Formula; Method; Remark; Result
P21/c Pb2O3(100) on Fd-3m Ge(110); r²SCAN+rVV10; -; "work per unit area to separate the interface into two free surfaces 1.52 J m-2; minimum distance across the interface d_min 1.77 Å; interface dipole potential step ΔV 0.106 eV"
C2/m TaSb2(10-1) on Pm-3m ScRh3(111); r²SCAN+rVV10; -; "work per unit area to separate the interface into two free surfaces 2.44 J m-2; minimum distance across the interface d_min 2.49 Å; contact potential difference (CPD) 0.544 eV"
Fm-3m Al(111) on Pmn21 Cu3PSe4(010); r²SCAN+rVV10; this method failed a lab check: work of separation; work per unit area to separate the interface into two free surfaces 1.02 J m-2
Ba3P2O8 (0001) (R-3m)/BaSnO3 (100) (Pm-3m) interface; r²SCAN+rVV10; -; "work per unit area to separate the interface into two free surfaces 0.734 J m-2; minimum distance across the interface d_min 2.15 Å; interface dipole potential step ΔV -1.72 eV"
Hf3Al3C5 (0001) (P63/mmc)/Ca (111) (Fm-3m) interface; r²SCAN+rVV10; -; "work per unit area to separate the interface into two free surfaces 1.96 J m-2; minimum distance across the interface d_min 2.46 Å; contact potential difference (CPD) 1.45 eV"
Fm-3m Na2Se(110) on R-3m SrNiF6(10-10); r²SCAN+rVV10; -; "work per unit area to separate the interface into two free surfaces 1.07 J m-2; minimum distance across the interface d_min 1.88 Å; interface dipole potential step ΔV -2.44 eV"
C2/c MgGeO3(11-1) on Pmn21 Cu2CdGeS4(010); r²SCAN+rVV10; -; "work per unit area to separate the interface into two free surfaces 0.646 J m-2; minimum distance across the interface d_min 1.96 Å; interface dipole potential step ΔV 1.43 eV"
Mg (0001) (P63/mmc)/ScSi (010) (Cmcm) interface; r²SCAN+rVV10; -; "work per unit area to separate the interface into two free surfaces 1.36 J m-2; minimum distance across the interface d_min 2.77 Å; contact potential difference (CPD) 1.21 eV"